Simulation summary

pristine (111) facet of Ni, ordered monolayer of the phosphonic acid C8H19O3P (R-PO(OH)2 → RPO3H* + ½ H2, R = octyl), 4.81 molecules per nm², 1 per cell
functional: optB88-vdW on rev-vdW-DF2 geometries
remark: not checked against measurements
SAM formation energy per molecule vs the unfunctionalized surface and gas-phase precursor (negative if exothermic): -2.49 eV

Zn4SeS3 (space group #215), B substituting for Se, an ordered alloy, in the growth that favours it most, with chemical potentials relative to the elements of -0.04 eV for B and -1.7 eV for Se
functional: r2SCAN with HSE06 band edges
remark: an unsure finite-size correction; not checked against measurements
formation energy in the +5 charge state with the Fermi level at the valence band maximum: 1.19 eV
formation energy in the +4 charge state with the Fermi level at the valence band maximum: 1.68 eV
formation energy in the -3 charge state with the Fermi level at the valence band maximum: 11.24 eV

rhombohedral LaAlO3 (space group #167), Si substituting for Al paired with a La vacancy, in its lowest form at each charge
functional: HSEsol
remark: rough, as the host's stress is far from linear; not checked against measurements
lowest principal value of the elastic dipole tensor for q = -2, EF = E_VBM (positive = expansive): -11.0 eV
middle of the three eigenvalues of the elastic dipole P, charge state q = -2, Fermi level pinned at the VBM, P > 0 for expansion: -11.0 eV
largest principal value of the elastic dipole tensor in charge state -2 with the Fermi level at the VBM (positive for lattice expansion): -3.1 eV

monoclinic HfO2(001) between Ti3AlC(001) electrodes, O atom (bonded to 1 Al at 1.82 Å and 2 Hf at 2.06 to 2.10 Å; bonded to the added Al; 1.8 Å into the monoclinic HfO2(001) from the electrode's outer plane) at Al on Ti's site (in the electrode's outer plane) in a stack
functional: LAK ΔSCF on r2SCAN geometries
remark: atoms' shifts narrowly missed their lab check; one small model of the interface; the stack's own moments are left out
EB(O 1s, with defect) − EB(O 1s, same atom without defect): 0.06 eV